[PBEsol+U] NbTaCrO6 (P42nm) (remark: signs depend on the cell's orientation): piezoelectric polarisation per unit strain, e15 = -0.02 C/m², piezoelectric polarisation per unit strain, e31 = 0.10 C/m², piezoelectric polarisation per unit strain, e33 = -0.42 C/m²
[r²SCAN] Cu3AsSe2S2 (Fmm2): formation energy per atom = -0.2 eV atom⁻¹
[r²SCAN] Y5Si4 (Pnma): lattice vibrational free energy at 50 K = 34 meV/atom, lattice vibrational free energy at 100 K = 30 meV/atom, lattice vibrational free energy at 200 K = 13 meV/atom, lattice vibrational free energy at 298 K = -14 meV/atom, lattice vibrational free energy at 600 K = -142 meV/atom, lattice vibrational free energy at 1000 K = -370 meV/atom
[r²SCAN + SOC] CuMgYP2 (P3m1), hole carriers (remark: The undoped crystal's own electrons and holes change the coefficient by 10 μV/K or more up to 10¹⁹ per cm³ at 600 K and up to 10¹⁹ at 900 K, and the second set's often at heavier doping and lower temperature too. Those values hang on the gap, and on giving electrons and holes the same relaxation time. r2SCAN usually makes a gap too narrow. HSE06 gives these bands a gap of 0.77 eV): absolute Seebeck coefficient S(T = 600 K) at doping level N = 1e+18 cm⁻³ = 169 μV K⁻¹, absolute Seebeck coefficient S(T = 600 K) at doping level N = 1e+19 cm⁻³ = 317 μV K⁻¹, absolute Seebeck coefficient S(T = 600 K) at doping level N = 1e+20 cm⁻³ = 155 μV K⁻¹, absolute Seebeck coefficient S(T = 600 K) at doping level N = 1e+21 cm⁻³ = 53 μV K⁻¹